## Hf9Si8N16 (P-62m)
DFT (r2SCAN) results
incompressibility: 173 GPa

## Ta15NbW16O87Te (Cm)
r²SCAN+rVV10 results
volume: 15.6 Å3/atom

## La2AlCrO6 (R-3)
r²SCAN+U results
formation energy from the elements: -3.45 eV/atom

## half-Heusler ZrNiSn (F-43m), (100) surface, no spin
DFT (r2SCAN) results
surface energy: 1.97 J/m2